According to r²SCAN, the gold bismuth sulfide Au₅BiS₄ [P1̄] (remark: doubtful: it includes the strain energy of another functional's geometry) has a formation energy of -0.09 eV per atom.
According to DFT-LDA, intermetallic SrAu₃ [R3̄m] (remark: doubtful: it includes the strain energy of another functional's geometry) has a formation energy of -0.46 eV per atom.
At the GGA-PBEsol level, Mg5S4Te [I-4] shows a formation energy of -1.28 eV per atom.
According to vdW-DF-cx, the molybdenum tungsten oxide MoWO₅ [C2/c] (remark: doubtful: it includes the strain energy of another functional's geometry) has a formation energy of -2.08 eV per atom.
According to GGA-PBEsol, Ag₄Se₅Si₂Te [Cm] has a formation energy of -0.17 eV per atom.
At the mBEEF level, NbS₃Te₃W₂ [Cm] (remark: doubtful: it includes the strain energy of another functional's geometry) shows a formation energy of -0.51 eV per atom.
According to SevenNet-l3i5 (machine-learned potential), TlBiF6 [R-3] has a formation energy of -1.97 eV per atom.
At the r²SCAN-L level, intermetallic WRhCoCu [F4̄3m] shows a formation energy of 0.08 eV per atom.
According to AM05, the barium lead arsenide BaPbAs [P2₁/m] (remark: doubtful: it includes the strain energy of another functional's geometry) has a formation energy of -0.65 eV per atom.
According to GGA-PBEsol, the cesium rubidium selenide Cs₃RbSe₂ [Ibam] has a formation energy of -1.08 eV per atom.
At the r²SCAN level, the sodium niobium sulfide NaNbS₂ [P6̄m2] shows a formation energy of -1.44 eV per atom.
According to rev-vdW-DF2, CrMn2Br6 [C2/m] has a formation energy of -0.90 eV per atom.
According to GGA-PBEsol, the zinc lanthanum silicide Zn₂LaSi₂ [P4/mmm] has a formation energy of -0.44 eV per atom.
At the PET-OMat-S (machine-learned potential) level, intermetallic Cr₂Au₃Cu [P4/mmm] (remark: not the ground state) shows a formation energy of 0.12 eV per atom.
According to SCAN+rVV10, intermetallic V₂RhNi [P4/mmm] (remark: doubtful: it includes the strain energy of another functional's geometry) has a formation energy of -0.29 eV per atom.
At the HSE level, intermetallic La₂Ni₄GaAl₃ [P4̄m2] shows a formation energy of -0.56 eV per atom.